First-principles data

When RbSc(CO₃)₂(010) [No. 15] is calculated with DFT (r2SCAN), the E_surf is 0.48 J/m^2.